Simulation summary

SrTiO3 (perovskite, 4 f.u. cell, 1 In in place of Ti, 1 F in place of O), lowest-energy configuration found, zero stress, space group P1, pseudocubic axes with a ≤ b ≤ c
functional: PBEsol on r2SCAN+rVV10 geometries
remark: not checked against measurements
average indium Born charge along a: 4.04 e
site-averaged b-axis Born effective charge of indium: 3.40 e
mean In Born charge Z* parallel to the c axis: 4.24 e
average oxygen Born charge along a: -2.94 e
site-averaged b-axis Born effective charge of oxygen: -2.59 e
mean O Born charge Z* parallel to the c axis: -2.83 e